First-principles data

1. clean W(110) surface, reaction SiH2I2 → SiH2I* + I* at a full inhibitor layer of aniline (bound by aniline → C6H6N* + ½ H2; 2.7 per nm²), less one molecule per cell,, 1.48 nm² cell, gas at 10 Pa: transition-state theory on r²SCAN+rVV10 (remark: not checked against measurements; an upper limit; with estimated vibrations) log10 of the reactive uptake coefficient at 400 °C 0.0
2. amorphous Si3N4 surface with 4.3 NH2 nm⁻² and 4.3 NH nm⁻², reaction N-H* + SiCl4 → N-SiCl3* + HCl, 1.16 nm² cell, gas at 10 Pa: transition-state theory on r²SCAN+rVV10 (remark: this method missed its lab check on sticking probabilities; a lower path may exist; an adduct forms first, over the path's highest saddle; its edge-sharing tetrahedra may be unusually reactive; one patch of a glass that a learned potential made; the slab has a lower form) log10 of the reactive uptake coefficient at 250 °C -2.9
3. clean Mo(110) surface, reaction [C4H11O3Si]H* + MoO2Cl2 → [C4H11O3Si]MoO2Cl* + HCl at a full inhibitor layer of butyltrihydroxysilane (bound by Si(nBu)(OH)3 → SiC4H11O3* + ½ H2; 5.2 per nm²), 1.54 nm² cell, gas at 10 Pa: transition-state theory on optB88-vdW//r²SCAN+rVV10 (remark: not checked against measurements; from a constrained structure, not a true saddle; the reference layer relaxed to a lower form; the top may be a constrained point on the way into the layer; with estimated vibrations) log10 of the reactive uptake coefficient at 400 °C -9.5
4. bare TiN(100) slab, reaction [C4H9S]* + AlH3(NMe3) → H* + [C4H9S]AlH2(NMe3) (AlH3(NMe3) = trihydrido(trimethylamine)aluminium) at a full inhibitor layer of butanethiol (bound by BuSH → C4H9S* + ½ H2; 5.6 per nm²), less one molecule per cell,, 1.78 nm² cell, gas at 10 Pa: transition-state theory on optB88-vdW//r²SCAN+rVV10 (remark: not checked against measurements; from a constrained structure, not a true saddle; the products lie above the transition state; the reference layer relaxed to a lower form; the top may be a constrained point on the way into the layer; with estimated vibrations) log10 of the reactive uptake coefficient at 250 °C -9.0
5. amorphous SiO2 with 4.1 OH per nm², carrying the product of O-H* + CoCp(CO)2 → O-Co(CO)2* + CpH, reaction Co(CO)2* + H2 → Co(CO)(H2)* + CO, 1.45 nm² cell, gas at 10 Pa: transition-state theory on rev-vdW-DF2//r²SCAN+rVV10 (remark: not checked against measurements; a lower path may exist; no saddle was found; one patch of a glass that a learned potential made; the precursor's own reaction is doubtful; the slab has a lower form) log10 of the reactive uptake coefficient at 250 °C -13.6
6. clean Co(0001) surface, reaction MoCl5 → MoCl4* + Cl* at a full inhibitor layer of butylphosphonic acid (bound by BuPO3H2 → PC4H10O3* + ½ H2; 5.4 per nm²), 1.47 nm² cell, gas at 10 Pa: transition-state theory on rev-vdW-DF2//r²SCAN+rVV10 (remark: not checked against measurements; a surface atom is drawn up, over an unknown barrier; an upper limit; from a constrained structure, not a true saddle; the true top may be higher; with estimated vibrations) log10 of the reactive uptake coefficient at 400 °C -34.1
7. amorphous HfO2 film surface with an areal OH density of 6.7/nm², reaction O-H* + Hf(NMe2)4 → O-Hf(NMe2)3* + HNMe2 (Hf(NMe2)4 = tetrakis(dimethylamido)hafnium) at a full inhibitor layer of 1,2-ethanedithiol (bound by ethanedithiol + OH* → C2H5S2* + H2O; 3.3 per nm²), less one molecule per cell,, 1.19 nm² cell, gas at 10 Pa: transition-state theory on rev-vdW-DF2//r²SCAN+rVV10 (remark: not checked against measurements; from a constrained structure, not a true saddle; one patch of a glass that a learned potential made; with estimated vibrations) log10 of the reactive uptake coefficient at 250 °C -1.7
8. amorphous Al2O3 film surface with an areal OH density of 7.2/nm², reaction [C6H5FN]* + MoCl5 → Cl* + [C6H5FN]MoCl4 at a full inhibitor layer of FC6H4NH2 (bound by FC6H4NH2 + OH* → C6H5NF* + H2O; 3.6 per nm²), 1.11 nm² cell, gas at 10 Pa: transition-state theory on r²SCAN+rVV10 (remark: not checked against measurements; from a constrained structure, not a true saddle; one patch of a glass that a learned potential made; the constraint may raise the top; the slab has a lower form; with estimated vibrations) log10 of the reactive uptake coefficient at 400 °C -10.7
9. clean Ru(0001) surface, reaction Ru(EtCp)2 → C14H17Ru* + H* (by C-H scission; Ru(EtCp)2 = bis(ethylcyclopentadienyl)ruthenium) at a full inhibitor layer of (dimethylamino)dimethyl(3,3,3-trifluoropropyl)silane (bound by SiMe2(C2H4CF3)(NMe2) → SiC7H15NF3* + ½ H2; 1.9 per nm²), 1.57 nm² cell, gas at 10 Pa: transition-state theory on rev-vdW-DF2//r²SCAN+rVV10 (remark: not checked against measurements; an unconfirmed saddle; may include the layer's own decomposition; other bonds change too; the inhibitors move aside, over an unknown barrier; the true top may be higher; with estimated vibrations) log10 of the reactive uptake coefficient at 250 °C 0.0
10. bare Cu(111), reaction [C6H5O]* + HfCl4 → Cl* + [C6H5O]HfCl3 at a full inhibitor layer of phenol (bound by phenol → C6H5O* + ½ H2; 4.7 per nm²), less one molecule per cell,, 1.48 nm² cell, gas at 10 Pa: transition-state theory on rev-vdW-DF2//r²SCAN+rVV10 (remark: not checked against measurements; no saddle was found; the products lie above the transition state; with estimated vibrations) log10 of the reactive uptake coefficient at 250 °C 0.0
11. bare TiSi2 (C54) (001), reaction Mo(PhEt)2 → C16H19Mo* + H* (by C-H scission; Mo(PhEt)2 = bis(ethylbenzene)molybdenum), 1.57 nm² cell, gas at 10 Pa: transition-state theory on optB88-vdW//r²SCAN+rVV10 (remark: r2SCAN+rVV10 missed its lab check on sticking probabilities; a higher saddle may lie on the way; a structure isn't fully relaxed; crowded by its periodic images; the slab has a lower form) log10 of the reactive uptake coefficient at 250 °C 0.0
12. disordered RuO2 layer on Ru(0001), with 3.8 OH per nm² (a model of ruthenium's native oxide), reaction O-H* + MoO2Br2 → O-MoO2Br* + HBr, 1.57 nm² cell, gas at 10 Pa: transition-state theory on r²SCAN+rVV10 (remark: this method missed its lab check on sticking probabilities; one patch of a glass that a learned potential made) log10 of the reactive uptake coefficient at 250 °C 0.0
13. amorphous MoO3 with 4.1 OH per nm² (a model of molybdenum's native oxide), carrying the product of Ru(PhEt)(Et-chd) → Ru(PhEt)* + Et-chd, reaction Ru(PhEt)* + H2 → Ru(H2)* + PhEt, 1.46 nm² cell, gas at 10 Pa: transition-state theory on rev-vdW-DF2//r²SCAN+rVV10 (remark: not checked against measurements; a lower path may exist; from a constrained structure, not a true saddle; its electronic state is in doubt; one patch of a glass that a learned potential made; the precursor's own reaction is doubtful; with estimated vibrations) log10 of the reactive uptake coefficient at 250 °C -8.9
14. clean c-TaN(100), distorted, reaction MoO2Cl2 → MoO2Cl* + Cl* at a full inhibitor layer of bis(dimethylamino)dimethylsilane (bound by SiMe2(NMe2)2 → SiC4H12N* + C2H6N*; 1.3 per nm²), less one molecule per cell,, 1.54 nm² cell, gas at 10 Pa: transition-state theory on r²SCAN+rVV10 (remark: not checked against measurements; its electronic state is in doubt; the ideal slab's distortion is peculiar to this cell; with estimated vibrations) log10 of the reactive uptake coefficient at 400 °C 0.0
15. amorphous TiO2 film surface with an areal OH density of 4.1/nm², reaction O-H* + Ru(dmpd)2 → O-Ru(dmpd)* + Hdmpd (Ru(dmpd)2 = bis(2,4-dimethylpentadienyl)ruthenium), 1.46 nm² cell, gas at 10 Pa: transition-state theory on rev-vdW-DF2//r²SCAN+rVV10 (remark: this method missed its lab check on sticking probabilities; one patch of a glass that a learned potential made) log10 of the reactive uptake coefficient at 250 °C -2.8